Relaxed structures from a DFT study of interstitial O near the interface of amorphous Al2O3 on amorphous SiO2

They can include metastable forms and reference structures, such as a clean host or a free molecule. Learned potentials proposed many of the starting structures, and made any amorphous part.

A periodic cell (Al52O149Si35, charge -1, net moment 1 μB), relaxed in r2SCAN:
236
Lattice="11 0 0 0 11 0 0 0 24.3453" pbc="T T T"
O 3.468 1.137 0.143
Al 5.373 1.191 0.122
Al 2.46 2.583 0.085
Al 2.118 8.718 0.082
O 0.813 1.957 0.229
O 3.849 9.215 0.194
Si 6.958 7.398 0.284
O 2.993 6.05 0.372
Si 8.735 5.194 0.472
Al 5.81 4.578 0.706
O 5.178 2.865 0.8
Al 10.428 2.888 0.795
O 1.686 10.295 0.815
Al 0.161 0.352 0.852
O 5.965 6.513 1.209
Al 9.747 7.776 1.177
O 7.987 8.314 1.233
O 9.562 1.433 1.257
O 7.538 4.381 1.267
Al 3.441 10.71 1.313
O 5.125 0.303 1.721
O 2.691 3.312 1.73
O 9.485 6.056 1.664
O 1.839 7.999 1.667
Al 2.423 6.406 1.973
Al 4.315 3.141 2.355
O 10.902 3.549 2.359
O 5.329 4.571 2.496
O 10.477 8.591 2.483
Al 8.491 1.267 2.618
Al 1.222 9.399 2.679
O 0.297 10.998 2.651
Al 7.378 9.083 2.829
O 7.471 10.843 2.779
O 1.226 5.475 2.864
Al 10.369 5.189 2.969
Al 5.446 6.547 2.971
O 2.975 10.196 3.003
O 7.082 2.336 3.082
Al 1.564 3.635 3.087
Al 7.18 4.191 3.135
O 5.868 8.273 3.103
Al 5.911 0.901 3.216
O 3.656 6.529 3.283
O 4.468 2.046 3.717
O 8.849 4.401 3.739
O 1.636 2.032 3.954
Al 0.225 1.012 4.057
O 9.474 1.421 4.076
O 8.414 8.447 4.085
O 6.581 5.68 4.154
Al 10.229 8.098 4.246
O 2.823 4.088 4.348
O 10.199 6.35 4.293
O 0.988 8.686 4.381
Al 3.816 10.377 4.531
O 5.537 10.847 4.635
Al 3.065 5.766 4.792
Al 3.153 2.37 5.003
Al 9.143 5.283 5.335
Al 9.321 2.389 5.533
O 10.879 3.157 5.525
O 3.56 8.883 5.49
O 0.213 10.98 5.541
O 3.004 0.57 5.604
Al 7.923 8.3 5.796
Al 1.87 8.398 5.837
O 4.433 5.72 5.856
Al 6.264 6.014 5.896
O 8.363 3.752 6.117
O 2 6.651 6.062
O 7.962 10.098 6.118
Al 6.485 0.099 6.174
O 8.12 6.508 6.188
O 6.134 7.794 6.205
O 9.88 8.445 6.155
O 6.564 1.754 6.535
Al 9.695 10.438 6.479
Al 1.613 0.184 6.598
O 3.515 3.015 6.698
O 10.361 5.478 6.682
Al 4.714 8.643 6.793
O 9.403 1.242 6.859
Al 10.977 3.911 7.061
Al 7.098 3.224 7.194
O 6.11 4.68 7.157
O 5.582 10.092 7.241
Al 4.33 4.587 7.305
O 1.711 9.515 7.297
Al 9.754 6.898 7.549
O 1.278 1.463 7.747
O 1.541 4.265 7.7
Al 1.806 5.993 7.757
O 10.153 10.467 8.222
Al 2.504 2.834 8.265
Al 10.503 1.31 8.369
O 10.142 3.119 8.43
O 3.485 5.887 8.351
O 0.429 6.96 8.439
O 8.764 8.117 8.522
O 4.006 8.76 8.458
O 8.725 5.681 8.773
O 7.355 3.281 8.999
O 4.235 3.629 9.002
Al 2.428 9.371 8.967
Al 5.714 9.605 8.963
Al 8.946 9.703 9.24
O 7.328 10.384 9.318
Al 8.98 4.04 9.384
Al 7.75 6.997 9.418
O 6.222 7.92 9.636
O 5.057 0.102 9.713
Al 5.815 3.647 9.864
O 2.422 10.84 9.948
O 1.911 2.735 9.957
Al 3.676 5.334 10.138
O 10.824 1.021 10.211
O 1.725 5.452 10.245
Al 0.655 6.873 10.211
O 1.887 8.203 10.277
O 5.601 5.284 10.424
Al 6.666 0.622 10.518
Al 1.58 1.229 10.806
O 8.282 1.214 10.949
O 9.779 4.139 10.934
O 9.503 9.854 10.866
O 5.904 2.388 11.126
O 3.993 6.874 11.111
Al 4.013 10.803 11.088
Si 9.64 0.401 11.235
O 7.779 6.736 11.154
Al 5.848 6.962 11.228
O 10.321 7.24 11.208
Al 1.496 3.95 11.309
Si 2.907 7.973 11.605
O 3.316 4.136 11.7
O 3.655 9.318 11.886
O 5.81 10.876 11.942
O 3.1 0.99 12.027
O 0.935 2.338 12.212
Si 9.051 7.06 12.168
O 7.587 3.954 12.273
Si 9.168 4.271 12.428
Si 6.43 2.927 12.621
O 0.905 4.902 12.684
O 10.164 0.607 12.752
O 1.988 7.349 12.759
O 6 7.722 12.817
O 9.254 5.738 13.076
O 8.564 8.219 13.187
Si 10.784 1.992 13.339
Si 3.703 4.002 13.29
O 9.725 3.177 13.447
O 5.306 3.826 13.36
Si 6.074 0.203 13.505
O 6.845 1.646 13.527
Si 1.666 5.967 13.587
Si 3.221 1.082 13.665
Si 7.061 8.367 13.838
O 3.095 2.661 14.004
O 3.104 5.301 14.057
O 4.623 0.466 14.172
O 6.858 9.973 14.154
O 2.08 0.154 14.329
O 0.757 6.425 14.819
O 0.177 1.736 14.879
O 7 7.681 15.307
Si 1.086 0.58 15.541
O 0.222 10.369 16.126
Si 0.074 6.474 16.26
O 9.872 5.404 16.451
O 10.458 7.948 16.526
O 2.001 1.202 16.698
Si 6.886 7.758 16.915
Si 10.739 9.342 17.283
O 1.202 6.134 17.35
O 5.468 7.122 17.376
O 7.095 9.338 17.371
O 8.204 1.106 17.538
O 7.9 6.689 17.584
O 1.668 3.564 17.704
Si 8.918 5.456 17.768
O 8.271 3.948 17.888
O 3.164 8.002 17.884
Si 1.917 2.023 18.07
O 9.463 9.906 18.075
Si 7.985 10.536 18.09
Si 1.895 5.048 18.304
O 3.477 5.432 18.324
Si 4.235 6.883 18.367
O 0.823 9.108 18.439
Si 8.067 2.454 18.509
O 3.317 1.878 18.869
Si 2.315 8.868 18.937
O 0.791 1.313 19.025
O 3.056 10.282 19.041
O 6.547 2.276 19.079
O 9.802 5.92 19.053
O 7.314 10.8 19.554
O 9.094 2.319 19.781
O 1.154 5.053 19.751
Si 3.429 0.6 19.867
O 4.653 7.112 19.929
Si 6.395 1.032 20.127
O 4.923 0.466 20.349
Si 10.713 5.538 20.345
O 2.312 8.067 20.345
Si 0.81 1.123 20.66
O 2.349 0.788 21.074
O 9.746 4.495 21.123
Si 3.616 7.49 21.143
O 10.785 0.035 21.226
Si 9.748 2.904 21.166
O 0.326 2.53 21.266
O 6.767 1.653 21.548
O 0.076 6.593 21.479
O 9.938 8.769 21.95
O 4.268 8.719 21.977
O 3.293 6.212 22.066
Si 9.903 10.309 22.397
O 8.363 10.8 22.392
O 9.04 2.308 22.485
Si 0.019 7.748 22.588
Si 7.796 1.277 22.723
O 1.49 8.346 22.893
O 5.359 10.852 23.245
O 2.745 3.842 23.28
Si 4.946 9.32 23.301
Si 3.507 5.264 23.381
O 5.109 5.025 23.535
O 6.219 8.361 23.615
O 7.928 6.287 23.911
O 10.439 10.454 23.896
O 10.476 7.348 24.049
O 7.106 1.471 24.147
O 9.775 4.186 24.206

A periodic cell (Al52O149Si35, charge -1, net moment 1 μB), relaxed in r2SCAN:
236
Lattice="11 0 0 0 11 0 0 0 24.3453" pbc="T T T"
Al 2.189 8.824 0.024
Al 5.458 1.216 0.066
O 0.87 2.018 0.185
O 3.984 9.073 0.249
Si 6.991 7.387 0.263
O 3.002 6.259 0.357
Si 8.722 5.176 0.477
O 2.044 10.536 0.632
Al 5.767 4.634 0.694
Al 0.387 0.377 0.801
Al 10.443 2.874 0.781
O 5.164 2.867 0.85
O 9.649 1.388 1.249
O 5.989 6.515 1.194
Al 9.757 7.771 1.201
O 8 8.317 1.226
O 7.503 4.379 1.251
Al 3.614 10.399 1.492
O 1.816 8.146 1.627
O 5.027 0.398 1.694
O 2.681 3.352 1.69
O 9.458 6.051 1.671
Al 2.388 6.512 1.948
Al 4.271 3.175 2.383
O 10.896 3.554 2.35
Al 8.482 1.262 2.544
O 5.3 4.589 2.486
O 10.468 8.552 2.553
O 0.448 10.936 2.579
O 7.426 10.855 2.729
O 1.204 5.523 2.802
Al 7.339 9.084 2.825
Al 1.19 9.31 2.828
Al 5.429 6.639 2.946
Al 1.553 3.665 3.05
Al 10.348 5.183 2.961
O 7.079 2.341 3.062
Al 7.148 4.213 3.111
O 5.807 8.35 3.059
O 2.997 10.045 3.111
Al 5.889 0.931 3.21
O 3.621 6.583 3.27
O 4.46 2.074 3.733
O 8.82 4.39 3.728
O 1.626 2.043 3.923
Al 0.248 0.974 3.981
O 9.501 1.394 4.004
O 6.556 5.721 4.119
O 8.378 8.445 4.092
O 2.812 4.106 4.304
O 10.191 6.316 4.309
Al 10.176 8.057 4.294
O 0.959 8.619 4.465
Al 3.839 10.338 4.618
O 5.532 10.872 4.641
Al 3.057 5.781 4.774
Al 3.13 2.376 4.989
Al 9.132 5.256 5.339
Al 9.333 2.398 5.452
O 10.862 3.22 5.48
O 0.212 10.961 5.49
O 2.987 0.567 5.604
O 3.549 8.854 5.566
O 4.423 5.716 5.837
Al 7.887 8.294 5.803
Al 6.254 6.006 5.871
Al 1.861 8.368 5.91
O 8.346 3.725 6.091
O 1.99 6.622 6.085
O 7.942 10.099 6.119
Al 6.468 0.098 6.19
O 8.101 6.493 6.168
O 6.122 7.776 6.244
O 9.844 8.435 6.165
Al 9.676 10.45 6.45
Al 1.586 0.183 6.585
O 6.528 1.741 6.583
O 3.485 3.028 6.678
O 10.33 5.479 6.704
O 9.421 1.255 6.79
Al 4.708 8.603 6.854
Al 10.957 3.912 7.046
O 6.101 4.671 7.133
Al 7.093 3.218 7.189
O 5.563 10.077 7.248
Al 4.322 4.587 7.288
O 1.683 9.527 7.323
Al 9.729 6.901 7.557
O 1.254 1.471 7.725
O 1.516 4.259 7.704
Al 1.789 5.979 7.785
O 10.12 10.489 8.198
Al 10.482 1.321 8.344
Al 2.491 2.837 8.254
O 3.483 5.892 8.343
O 10.113 3.119 8.412
O 0.415 6.975 8.438
O 8.742 8.129 8.524
O 3.988 8.771 8.502
O 8.701 5.696 8.777
O 7.347 3.295 8.995
O 4.229 3.631 8.983
Al 2.409 9.391 8.988
Al 5.701 9.629 8.98
Al 8.927 9.719 9.23
O 7.314 10.409 9.317
Al 8.967 4.053 9.377
Al 7.729 7.012 9.424
O 5.044 0.132 9.713
O 6.208 7.944 9.651
O 1.902 2.75 9.946
Al 5.804 3.662 9.851
O 2.408 10.863 9.953
Al 3.673 5.353 10.134
O 10.813 1.038 10.193
O 1.716 5.472 10.222
Al 0.64 6.893 10.21
O 1.869 8.222 10.29
O 5.589 5.302 10.413
Al 6.656 0.651 10.516
Al 1.566 1.251 10.801
O 8.275 1.234 10.947
O 9.778 4.16 10.922
O 9.497 9.874 10.851
O 5.895 2.407 11.118
O 3.981 6.888 11.119
Al 4.005 10.828 11.089
Si 9.634 0.421 11.224
O 7.763 6.75 11.16
Al 5.837 6.98 11.241
O 10.305 7.258 11.202
Al 1.487 3.971 11.295
Si 2.897 7.992 11.611
O 3.306 4.157 11.687
O 3.651 9.337 11.88
O 5.804 10.897 11.939
O 3.092 1.014 12.026
O 0.926 2.365 12.198
Si 9.039 7.079 12.167
O 7.581 3.975 12.255
Si 9.162 4.291 12.415
Si 6.424 2.949 12.612
O 10.167 0.627 12.739
O 0.9 4.932 12.667
O 1.979 7.376 12.77
O 5.996 7.735 12.834
O 9.246 5.755 13.071
O 8.561 8.244 13.179
Si 10.779 2.015 13.329
O 5.3 3.853 13.345
Si 3.696 4.024 13.279
O 9.714 3.195 13.433
Si 6.069 0.225 13.502
O 6.838 1.671 13.519
Si 1.657 5.987 13.586
Si 3.216 1.106 13.662
Si 7.064 8.389 13.845
O 3.091 2.686 13.996
O 3.099 5.322 14.046
O 4.619 0.49 14.169
O 6.852 9.996 14.152
O 2.074 0.18 14.325
O 0.751 6.431 14.824
O 0.184 1.777 14.867
O 7.04 7.711 15.318
Si 1.083 0.618 15.536
O 0.196 10.416 16.104
Si 0.093 6.495 16.278
O 9.886 5.434 16.481
O 10.498 7.977 16.545
O 2.008 1.233 16.689
Si 6.914 7.784 16.928
Si 10.759 9.388 17.279
O 1.231 6.148 17.353
O 5.488 7.144 17.355
O 7.114 9.363 17.39
O 8.217 1.129 17.572
O 7.921 6.717 17.612
O 1.696 3.585 17.721
Si 8.94 5.483 17.803
O 3.171 8.02 17.84
O 8.297 3.972 17.927
Si 1.941 2.04 18.073
O 9.484 9.925 18.09
Si 8.006 10.556 18.117
Si 1.929 5.072 18.317
O 3.509 5.466 18.338
Si 4.255 6.924 18.351
O 0.88 9.217 18.406
Si 8.103 2.476 18.55
O 3.341 1.905 18.874
Si 2.369 8.934 18.889
O 0.817 1.308 19.014
O 3.178 10.314 18.972
O 9.828 5.944 19.086
O 6.598 2.301 19.154
O 7.346 10.807 19.589
O 9.153 2.33 19.8
O 1.192 5.085 19.762
Si 3.482 0.616 19.855
O 4.681 7.214 19.898
Si 6.448 1.044 20.186
O 2.342 8.171 20.316
O 4.958 0.523 20.396
Si 10.755 5.557 20.369
Si 0.843 1.103 20.648
O 2.374 0.734 21.044
O 9.81 4.497 21.147
Si 3.649 7.604 21.113
O 10.803 0.036 21.232
Si 9.82 2.907 21.181
O 0.396 2.522 21.258
O 0.116 6.611 21.502
O 6.85 1.616 21.615
O 3.332 6.339 22.034
O 4.287 8.824 21.967
O 9.958 8.772 21.999
O 9.131 2.308 22.507
Si 9.988 10.309 22.451
Si 0.052 7.755 22.621
O 8.461 10.812 22.562
Si 7.882 1.299 22.806
O 1.517 8.388 22.88
O 2.472 4.149 23.263
Si 5.033 9.297 23.308
O 5.45 10.804 23.343
Si 3.451 5.419 23.372
O 5.005 5.006 23.55
O 6.284 8.288 23.523
O 7.957 6.273 23.896
O 10.652 10.414 23.91
O 3.75 1.685 23.99
O 10.53 7.353 24.091
O 7.18 1.58 24.206
O 9.77 4.176 24.222
Al 2.433 2.81 24.319

A periodic cell (Al52O149Si35, charge -1, net moment 1 μB), relaxed in r2SCAN:
236
Lattice="11 0 0 0 11 0 0 0 24.3453" pbc="T T T"
Al 2.19 8.826 0.023
Al 5.459 1.219 0.066
O 0.871 2.021 0.185
O 3.985 9.075 0.249
Si 6.992 7.39 0.263
O 3.002 6.263 0.356
Si 8.723 5.179 0.477
O 2.044 10.539 0.631
Al 5.767 4.637 0.694
Al 0.388 0.38 0.801
O 5.164 2.87 0.849
Al 10.444 2.877 0.78
O 9.649 1.391 1.249
O 5.99 6.518 1.193
Al 9.757 7.774 1.201
O 8 8.32 1.225
O 7.504 4.381 1.25
Al 3.614 10.402 1.491
O 1.817 8.148 1.627
O 5.027 0.401 1.693
O 2.681 3.355 1.689
O 9.458 6.054 1.671
Al 2.388 6.515 1.947
Al 4.272 3.178 2.383
O 10.896 3.557 2.35
Al 8.482 1.265 2.544
O 5.3 4.592 2.486
O 10.468 8.554 2.552
O 0.449 10.939 2.578
O 7.426 10.858 2.729
O 1.204 5.525 2.801
Al 7.339 9.087 2.824
Al 1.19 9.313 2.828
Al 5.429 6.642 2.946
Al 1.554 3.667 3.049
Al 10.348 5.186 2.961
O 7.08 2.343 3.061
Al 7.149 4.216 3.11
O 5.808 8.353 3.058
O 2.997 10.048 3.111
Al 5.889 0.933 3.21
O 3.622 6.586 3.269
O 4.461 2.077 3.733
O 8.821 4.393 3.727
O 1.627 2.045 3.922
Al 0.248 0.977 3.981
O 9.502 1.396 4.003
O 6.557 5.724 4.119
O 8.378 8.448 4.091
O 2.812 4.109 4.304
O 10.191 6.319 4.308
Al 10.176 8.06 4.293
O 0.96 8.622 4.465
Al 3.84 10.341 4.617
O 5.533 10.874 4.64
Al 3.058 5.784 4.774
Al 3.131 2.379 4.988
Al 9.132 5.259 5.338
Al 9.333 2.4 5.452
O 10.863 3.222 5.479
O 0.213 10.964 5.489
O 2.987 0.57 5.604
O 3.55 8.856 5.566
O 4.424 5.719 5.837
Al 7.887 8.297 5.803
Al 6.254 6.009 5.87
Al 1.862 8.371 5.91
O 8.346 3.728 6.09
O 1.99 6.625 6.085
O 7.942 10.102 6.118
Al 6.469 0.1 6.19
O 8.102 6.495 6.167
O 6.122 7.778 6.243
O 9.844 8.438 6.164
Al 9.677 10.452 6.45
Al 1.587 0.186 6.585
O 6.529 1.744 6.583
O 3.485 3.03 6.677
O 10.33 5.481 6.703
O 9.421 1.258 6.79
Al 4.709 8.606 6.854
Al 10.958 3.914 7.045
O 6.102 4.674 7.132
Al 7.094 3.221 7.188
O 5.563 10.08 7.247
Al 4.322 4.59 7.288
O 1.683 9.53 7.323
Al 9.729 6.903 7.557
O 1.255 1.474 7.724
O 1.517 4.261 7.703
Al 1.79 5.981 7.784
O 10.12 10.492 8.197
Al 10.483 1.323 8.344
Al 2.492 2.84 8.253
O 3.484 5.895 8.343
O 10.113 3.122 8.411
O 0.416 6.978 8.437
O 8.742 8.132 8.523
O 3.989 8.773 8.502
O 8.701 5.698 8.777
O 7.347 3.297 8.994
O 4.23 3.633 8.982
Al 2.41 9.394 8.987
Al 5.702 9.632 8.979
Al 8.928 9.722 9.229
O 7.315 10.412 9.316
Al 8.968 4.055 9.376
Al 7.729 7.015 9.424
O 5.045 0.135 9.712
O 6.208 7.947 9.65
O 1.903 2.753 9.945
Al 5.805 3.665 9.85
O 2.409 10.866 9.953
Al 3.673 5.356 10.133
O 10.814 1.04 10.193
O 1.717 5.474 10.221
Al 0.641 6.896 10.209
O 1.869 8.225 10.289
O 5.589 5.305 10.412
Al 6.656 0.654 10.516
Al 1.567 1.254 10.801
O 8.276 1.237 10.946
O 9.78 4.163 10.921
O 9.497 9.877 10.85
O 5.896 2.41 11.117
O 3.981 6.891 11.118
Al 4.005 10.831 11.089
Si 9.635 0.423 11.223
O 7.763 6.753 11.159
Al 5.837 6.983 11.24
O 10.306 7.261 11.201
Al 1.487 3.973 11.294
Si 2.897 7.995 11.611
O 3.307 4.159 11.686
O 3.651 9.339 11.88
O 5.805 10.9 11.938
O 3.093 1.017 12.025
O 0.926 2.368 12.197
Si 9.04 7.082 12.166
O 7.582 3.978 12.253
Si 9.162 4.294 12.414
Si 6.425 2.952 12.611
O 10.168 0.629 12.739
O 0.9 4.935 12.666
O 1.979 7.379 12.769
O 5.996 7.737 12.833
O 9.246 5.758 13.071
O 8.561 8.247 13.179
Si 10.779 2.018 13.328
O 5.301 3.856 13.344
Si 3.697 4.027 13.278
O 9.714 3.197 13.433
Si 6.069 0.228 13.502
O 6.838 1.674 13.518
Si 1.658 5.99 13.585
Si 3.217 1.109 13.661
Si 7.065 8.392 13.844
O 3.092 2.689 13.995
O 3.099 5.325 14.045
O 4.619 0.493 14.168
O 6.853 9.999 14.151
O 2.075 0.183 14.325
O 0.752 6.434 14.823
O 0.184 1.779 14.866
O 7.04 7.714 15.317
Si 1.084 0.621 15.535
O 0.197 10.419 16.103
Si 0.094 6.498 16.277
O 9.887 5.436 16.48
O 10.498 7.98 16.544
O 2.008 1.236 16.689
Si 6.914 7.787 16.927
Si 10.759 9.391 17.277
O 1.232 6.152 17.353
O 5.488 7.147 17.355
O 7.114 9.366 17.389
O 8.217 1.133 17.571
O 7.922 6.72 17.611
O 1.697 3.589 17.721
Si 8.94 5.486 17.803
O 3.172 8.023 17.84
O 8.297 3.975 17.926
Si 1.942 2.043 18.073
O 9.485 9.929 18.088
Si 8.006 10.559 18.116
Si 1.929 5.075 18.316
O 3.509 5.47 18.338
Si 4.256 6.927 18.35
O 0.88 9.218 18.405
Si 8.103 2.479 18.549
O 3.342 1.908 18.873
Si 2.368 8.937 18.889
O 0.818 1.311 19.014
O 3.177 10.318 18.971
O 9.828 5.947 19.085
O 6.599 2.304 19.153
O 7.347 10.81 19.589
O 9.153 2.333 19.799
O 1.192 5.088 19.761
Si 3.482 0.619 19.855
O 4.682 7.217 19.898
Si 6.448 1.047 20.185
O 2.342 8.173 20.315
O 4.958 0.525 20.395
Si 10.755 5.56 20.368
Si 0.843 1.107 20.647
O 2.376 0.739 21.044
O 9.81 4.501 21.147
Si 3.649 7.606 21.113
O 10.804 0.04 21.232
Si 9.82 2.91 21.181
O 0.396 2.526 21.257
O 0.116 6.614 21.502
O 6.85 1.618 21.615
O 3.332 6.341 22.033
O 4.287 8.826 21.967
O 9.958 8.775 21.998
O 9.13 2.311 22.506
Si 9.989 10.312 22.451
Si 0.052 7.758 22.621
O 8.462 10.815 22.562
Si 7.883 1.302 22.806
O 1.517 8.391 22.88
O 2.472 4.152 23.263
Si 5.034 9.3 23.308
O 5.451 10.807 23.343
Si 3.451 5.422 23.372
O 5.005 5.009 23.55
O 6.284 8.29 23.522
O 7.957 6.276 23.896
O 10.653 10.417 23.91
O 3.75 1.688 23.989
O 10.53 7.356 24.09
O 7.181 1.582 24.206
O 9.77 4.178 24.221
Al 2.434 2.812 24.319

A periodic cell (Al52O149Si35, charge -1, net moment 1 μB), relaxed in r2SCAN:
236
Lattice="11 0 0 0 11 0 0 0 24.3453" pbc="T T T"
Al 5.454 1.196 0.071
Al 2.349 8.437 0.115
Al 2.453 2.931 0.164
O 2.795 6.388 0.215
O 0.993 1.997 0.329
Si 7.048 7.367 0.277
Al 5.994 4.485 0.444
Si 8.873 5.168 0.424
O 4.118 8.83 0.406
O 3.88 2.019 0.623
O 2.181 10.315 0.62
Al 0.646 0.277 0.745
Al 10.503 2.843 0.843
O 9.643 1.409 1.238
O 7.682 4.332 1.181
O 6.066 6.441 1.191
Al 9.806 7.782 1.218
O 8.047 8.275 1.26
Al 3.732 10.275 1.506
O 9.569 6.051 1.634
O 5.177 0.277 1.719
O 1.828 7.983 1.749
O 2.608 3.771 1.788
Al 2.361 6.306 1.956
O 5.416 4.052 2.074
Al 4.116 2.924 2.201
O 10.893 3.578 2.4
Al 8.528 1.207 2.535
O 0.539 10.886 2.521
O 10.48 8.561 2.58
Al 7.386 9.058 2.831
Al 1.242 9.244 2.838
O 7.508 10.801 2.805
Al 5.432 6.703 2.873
Al 7.111 4.103 2.982
Al 10.3 5.175 3.006
O 1.173 5.553 3.023
O 5.821 8.376 3.032
O 7.122 2.252 3.054
O 3.05 9.982 3.12
Al 5.944 0.864 3.237
Al 1.491 3.702 3.216
O 3.679 6.405 3.182
O 4.41 2.002 3.676
O 8.744 4.397 3.71
Al 0.291 0.898 3.929
O 1.642 2.003 3.888
O 9.568 1.365 3.982
O 6.341 5.561 3.955
O 8.386 8.407 4.106
O 10.13 6.301 4.336
Al 10.182 8.03 4.312
O 2.731 4.067 4.475
O 0.956 8.601 4.489
Al 3.852 10.318 4.634
O 5.546 10.844 4.67
Al 3.008 5.761 4.759
Al 3.147 2.344 5
Al 9.093 5.215 5.343
Al 9.378 2.384 5.41
O 10.866 3.295 5.424
O 0.227 10.92 5.47
O 2.985 0.543 5.608
O 3.537 8.835 5.58
O 4.37 5.724 5.835
Al 6.189 5.95 5.756
Al 7.86 8.229 5.796
Al 1.853 8.358 5.934
O 7.979 6.408 6.035
O 8.364 3.666 6.085
O 1.966 6.618 6.101
O 7.952 10.047 6.133
Al 6.482 0.046 6.213
O 6.08 7.739 6.175
O 9.835 8.363 6.195
Al 9.678 10.434 6.44
Al 1.584 0.163 6.585
O 6.536 1.683 6.617
O 9.463 1.244 6.75
O 3.514 2.965 6.711
O 10.282 5.488 6.722
Al 4.698 8.551 6.861
Al 10.957 3.933 7.023
O 6.075 4.612 7.04
Al 7.088 3.185 7.161
Al 4.312 4.565 7.271
O 1.67 9.518 7.342
O 5.568 10.018 7.253
Al 9.796 6.934 7.59
O 1.252 1.459 7.714
O 1.524 4.25 7.687
Al 1.815 5.969 7.795
Al 2.49 2.819 8.249
O 10.106 10.485 8.189
Al 10.485 1.318 8.327
O 3.503 5.889 8.341
O 10.119 3.116 8.385
O 0.445 6.971 8.454
O 8.741 8.122 8.524
O 3.974 8.75 8.511
O 8.698 5.698 8.759
O 7.343 3.301 8.969
O 4.228 3.643 8.998
Al 2.403 9.377 9.002
Al 5.684 9.609 8.985
Al 8.91 9.717 9.219
Al 8.967 4.053 9.345
O 7.297 10.398 9.315
Al 7.723 7 9.411
O 6.2 7.928 9.639
O 5.027 0.114 9.716
Al 5.813 3.659 9.841
O 1.907 2.73 9.943
O 2.399 10.846 9.971
Al 3.689 5.335 10.125
O 10.808 1.035 10.18
O 1.731 5.451 10.209
Al 0.66 6.873 10.228
O 1.875 8.208 10.309
O 5.604 5.298 10.409
Al 6.643 0.644 10.507
Al 1.558 1.236 10.805
O 9.49 9.867 10.836
O 8.267 1.228 10.926
O 9.769 4.155 10.897
O 5.892 2.404 11.109
O 7.767 6.75 11.148
O 3.983 6.869 11.129
Al 3.998 10.815 11.104
Si 9.625 0.415 11.203
Al 5.841 6.972 11.233
O 10.313 7.25 11.195
Al 1.499 3.954 11.288
Si 2.904 7.976 11.627
O 3.31 4.144 11.691
O 3.656 9.321 11.897
O 5.799 10.899 11.938
O 3.084 0.995 12.048
O 0.923 2.352 12.196
O 7.575 3.978 12.236
Si 9.043 7.073 12.153
Si 9.157 4.286 12.391
Si 6.422 2.952 12.601
O 0.895 4.923 12.644
O 10.156 0.615 12.719
O 1.975 7.364 12.782
O 6.003 7.747 12.813
O 9.245 5.747 13.056
O 8.573 8.243 13.163
Si 10.764 2.001 13.314
O 5.301 3.854 13.344
Si 3.696 4.022 13.284
O 9.706 3.188 13.409
Si 6.079 0.231 13.498
O 6.847 1.676 13.508
Si 1.638 5.97 13.585
Si 3.227 1.106 13.682
Si 7.075 8.397 13.821
O 3.096 2.686 14.007
O 3.081 5.312 14.051
O 6.873 10.003 14.136
O 4.636 0.496 14.178
O 2.103 0.199 14.391
O 0.699 6.388 14.81
O 0.144 1.748 14.854
O 7.041 7.709 15.287
Si 1.07 0.637 15.564
O 0.251 10.385 16.12
Si 0.019 6.521 16.25
O 10.365 7.993 16.438
O 9.857 5.422 16.524
O 1.899 1.317 16.744
Si 6.896 7.823 16.889
Si 10.71 9.352 17.24
O 1.18 6.314 17.344
O 5.444 7.256 17.317
O 7.111 9.406 17.32
O 8.162 1.185 17.602
O 1.821 3.768 17.578
O 7.856 6.726 17.597
Si 8.894 5.517 17.836
O 3.236 8.314 17.922
Si 1.971 2.242 18.046
O 8.255 4.006 18.031
O 9.47 9.984 18.03
Si 7.987 10.585 18.08
Si 1.901 5.223 18.273
O 3.45 5.693 18.353
Si 4.244 7.118 18.361
O 0.753 9.021 18.403
Si 8.061 2.495 18.629
O 3.41 2.008 18.757
Si 2.237 9.025 18.97
O 0.844 1.774 19.131
O 9.782 6.063 19.087
O 2.684 10.545 19.159
O 6.583 2.281 19.29
O 7.344 10.753 19.564
O 1.113 5.09 19.692
Si 3.42 0.796 19.839
O 9.117 2.319 19.868
O 4.71 7.321 19.909
O 4.899 0.367 20.174
Si 6.396 0.925 20.187
Si 10.708 5.61 20.348
O 2.327 8.188 20.35
Si 0.913 1.391 20.725
O 0.13 0.046 21.109
O 2.496 1.256 21.103
O 9.704 4.575 21.083
Si 3.636 7.591 21.116
Si 9.646 2.998 21.262
O 0.13 6.59 21.529
O 0.179 2.556 21.556
O 6.654 1.275 21.714
O 3.28 6.25 21.919
O 10.14 8.855 21.888
O 4.297 8.693 22.087
Si 10.233 10.398 22.311
O 8.735 10.977 22.316
O 8.725 2.578 22.513
Si 0.119 7.788 22.603
Si 7.854 1.232 22.786
O 1.6 8.324 22.928
O 2.501 4.098 23.274
Si 3.38 5.44 23.319
Si 5.009 9.245 23.407
O 5.014 10.824 23.416
O 4.923 5.13 23.606
O 6.394 8.402 23.594
O 10.805 10.541 23.793
O 5.994 2.88 23.921
O 8.004 6.247 23.879
O 10.494 7.452 24.051
O 9.971 4.184 24.204
O 7.265 1.075 24.282
